First-principles data

Li$_2$RhGa intermetallic (F$\bar{4}$3m) was studied in PET-OMAD-S (machine-learned potential), where its longitudinal speed of sound in a polycrystal equals 4.811 km/s, its transverse speed of sound in a polycrystal equals 2.486 km/s and its elastic Debye temperature equals 353.3 K.

the hafnium nickel germanide HfNiGe (F$\bar{4}$3m) was studied in PET-OMAD-S (machine-learned potential), where its longitudinal speed of sound in a polycrystal equals 4.796 km/s, its transverse speed of sound in a polycrystal equals 2.626 km/s and its elastic Debye temperature equals 344.5 K.

Mg3LuSc2 (P-3m1) was studied in GGA-PBEsol, where its longitudinal speed of sound in a polycrystal equals 4.659 km/s, its transverse speed of sound in a polycrystal equals 2.613 km/s and its elastic Debye temperature equals 302.8 K.

Rb$_4$I$_3$Br (Pm$\bar{3}$m) was studied in optB88-vdW, where its longitudinal speed of sound in a polycrystal equals 2.463 km/s, its transverse speed of sound in a polycrystal equals 1.344 km/s and its elastic Debye temperature equals 123.2 K.

Within PET-OMAD-S (machine-learned potential), Ge$_5$C$_3$ (P$\bar{4}$3m) is found to have a longitudinal speed of sound in a polycrystal of 6.560 km/s, a transverse speed of sound in a polycrystal of 3.893 km/s and an elastic Debye temperature of 528.5 K.

Within PET-OMAD-S (machine-learned potential), palladium (under an applied pressure of 8 GPa) is found to have a longitudinal speed of sound in a polycrystal of 4.773 km/s, a transverse speed of sound in a polycrystal of 1.846 km/s and an elastic Debye temperature of 258.4 K. Experimentally, Pd (cubic, Fm-3m) at ambient pressure has a longitudinal speed of sound of 4.64 km/s (0 K). Experimentally, Pd (fcc, Fm-3m) at ambient pressure has a transverse speed of sound of 1900 m/s and a Debye temperature of 270 K.

Zr$_4$CN$_3$ (Pm$\bar{3}$m) was studied in PET-OMAD-S (machine-learned potential), where its longitudinal speed of sound in a polycrystal equals 7.616 km/s, its transverse speed of sound in a polycrystal equals 4.418 km/s and its elastic Debye temperature equals 637.4 K.

Within EAM (force field), zirconium (Fm$\bar{3}$m) is found to have a longitudinal speed of sound in a polycrystal of 4.424 km/s, a transverse speed of sound in a polycrystal of 2.062 km/s and an elastic Debye temperature of 242.2 K. Experiment gives Zr (P63/mmc) a transverse speed of sound of 2.25 km/s (polycrystal, 293 K) and a Debye temperature of 290 K (calorimetric, limit T to 0 K). Experiment gives Zr (hexagonal, P63/mmc) a longitudinal speed of sound of 4650 m/s, or 4.65 km/s (298 K).

Within PET-OMAD-S (machine-learned potential), cubic strontium difluoride is found to have a longitudinal speed of sound in a polycrystal of 5.267 km/s, a transverse speed of sound in a polycrystal of 2.848 km/s and an elastic Debye temperature of 376.4 K. In the lab, it shows a longitudinal speed of sound of 5.249 km/s (fluorite, 298 K, Hill average of single-crystal constants, ultrasonic pulse), a transverse speed of sound of 2.852 km/s (260 K, Hill average of single-crystal elastic constants) and a Debye temperature of 378 K (cubic, single crystal).

the magnesium cadmium telluride Mg$_3$CdTe$_4$ (Cm) was studied in GGA-PBEsol, where its longitudinal speed of sound in a polycrystal equals 3.512 km/s, its transverse speed of sound in a polycrystal equals 1.643 km/s and its elastic Debye temperature equals 170.7 K.

the indium aluminum nitride In$_2$AlN$_3$ (P$\bar{3}$m1) (under uniaxial strain of +2.4% in the [0001] direction) was studied in GGA-PBEsol, where its longitudinal speed of sound in a polycrystal equals 6.782 km/s, its transverse speed of sound in a polycrystal equals 3.911 km/s and its elastic Debye temperature equals 575.7 K.

AuCu3-type MgPd$_3$ was studied in PET-OMAD-S (machine-learned potential), where its longitudinal speed of sound in a polycrystal equals 4.634 km/s, its transverse speed of sound in a polycrystal equals 2.133 km/s and its elastic Debye temperature equals 290.8 K.

Within PET-OMat-S (machine-learned potential), Li$_2$CuPb intermetallic (F$\bar{4}$3m) (fixed Li$_2$CuSn cell) is found to have a longitudinal speed of sound in a polycrystal of 3.639 km/s, a transverse speed of sound in a polycrystal of 1.942 km/s and an elastic Debye temperature of 258.6 K.

HfNiSi (F-43m) was studied in PET-OMat-S (machine-learned potential), where its longitudinal speed of sound in a polycrystal equals 5.576 km/s, its transverse speed of sound in a polycrystal equals 3.205 km/s and its elastic Debye temperature equals 420.6 K.

the yttrium titanium nitride YTi$_3$N$_4$ (Pm$\bar{3}$m) was studied in GGA-PBEsol, where its longitudinal speed of sound in a polycrystal equals 9.164 km/s, its transverse speed of sound in a polycrystal equals 5.482 km/s and its elastic Debye temperature equals 823.1 K.

Within PET-OMat-S+D3(BJ) (machine-learned potential), the titanium palladium germanide TiPdGe (F$\bar{4}$3m) is found to have a longitudinal speed of sound in a polycrystal of 5.551 km/s, a transverse speed of sound in a polycrystal of 2.739 km/s and an elastic Debye temperature of 355.7 K.